## Ge1 S4 Sr2 [P2₁/m], Lu atom occupying a Sr lattice site (site 2 of 2), 1 of 8 replaced
PET-OMat-S+D3(BJ) (machine-learned potential) results
energy of substitution: 1.11 eV